Ru$_{2}$N in No. 141 was studied in DFT (PBEsol), where its DOS within ~0.2 eV of E$_{F}$ equals 1.217 states/eV per atom.
Nb4MgC2As in P-6m2 (on the lattice of Nb4ZnC2As) was studied in DFT (PBEsol), where its DOS within ~0.2 eV of E$_{F}$ equals 0.317 states/eV per atom.
Ru7Co in Fm-3m (+1.6% biaxial strain in the (001) plane, other dimensions held) was studied in optB88-vdW, where its DOS within ~0.2 eV of E$_{F}$ equals 1.120 states/eV per atom.
Within r2SCAN meta-GGA, BaPt$_{2}$P in No. 141 (+4.5% biaxial strain parallel to (110)) is found to have a DOS within ~0.2 eV of E$_{F}$ of 0.284 states/eV per atom, a strain energy of 35.88 meV per atom and an avg. in-plane stress (+ = tension) of 4.931 GPa.
TiNbBi in P4/nmm was studied in r²SCAN+SOC, where its DOS within ~0.2 eV of E$_{F}$ equals 0.491 states/eV per atom.
CaMgCd$_{2}$Al$_{2}$ in No. 164 was studied in TM, where its DOS within ~0.2 eV of E$_{F}$ equals 0.401 states/eV per atom.
Mn$_{4}$GaC$_{2}$As in No. 187 (at 3 GPa) was studied in SCAN, where its DOS within ~0.2 eV of E$_{F}$ equals 0.399 states/eV per atom, its spin polarization ratio near the Fermi energy equals -32.60 % and its maximum atom-resolved spin moment equals 2.373 μ_B.
Within r2SCAN meta-GGA, Zr$_{6}$FeBi$_{2}$ in No. 189 is found to have a DOS within ~0.2 eV of E$_{F}$ of 0.921 states/eV per atom.
Within HSE06 hybrid DFT, CoRu$_{2}$Pd$_{3}$ in No. 155 is found to have a DOS within ~0.2 eV of E$_{F}$ of 0.488 states/eV per atom, a spin polarization ratio near the Fermi energy of -45.13 % and a maximum atom-resolved spin moment of 2.376 μ_B.
Within HSE06+D3(BJ), Bi2Te3-type indium(III) telluride (+6.75% shear, axes [1$\bar{1}$00] and [11$\bar{2}$0]) is found to have a DOS within ~0.2 eV of E$_{F}$ of 0.190 states/eV per atom, a strain energy of 11.32 meV per atom and a shearing stress of 1.851 GPa.
Within r²SCAN+SOC, TaPd$_{2}$In in No. 123 (in the ZrPd$_{2}$In lattice) is found to have a DOS within ~0.2 eV of E$_{F}$ of 0.663 states/eV per atom and an avg. Fermi velocity v$_{F}$ of 3.447 10⁵ m/s.
V3NbAl2N2 in P3m1 was studied in DFT-LDA, where its DOS within ~0.2 eV of E$_{F}$ equals 0.592 states/eV per atom.